Computed values

Zr (space group P63/mmc), cleavage on the (10-11) plane
functional: r²SCAN
remark: this method missed its lab check; r2SCAN probably overstates the clean faces' magnetism; leaves out plastic flow and lattice trapping
Griffith fracture toughness K_Ic (min. over crack front orientations): 0.63 MPa m^0.5
highest mode-I Griffith critical stress intensity K_G among all crack-front directions: 0.64 MPa m^0.5

FeNi (space group P4/mmm), cleavage along the (001) plane, CuAu-type (L1₀) structure
functional: GGA-PBEsol
remark: this method missed its lab check; leaves out plastic flow and lattice trapping
Griffith fracture toughness K_Ic (min. over crack front orientations): 1.29 MPa m^0.5
highest mode-I Griffith critical stress intensity K_G among all crack-front directions: 1.35 MPa m^0.5

pentatitanium trisilicide (space group P63/mcm), cleavage along the (0001) plane, in the Mn5Si3 structure
functional: r²SCAN
remark: this method missed its lab check; r2SCAN probably overstates the clean faces' magnetism; leaves out plastic flow and lattice trapping
Griffith fracture toughness K_Ic (min. over crack front orientations): 1.03 MPa m^0.5
highest mode-I Griffith critical stress intensity K_G among all crack-front directions: 1.04 MPa m^0.5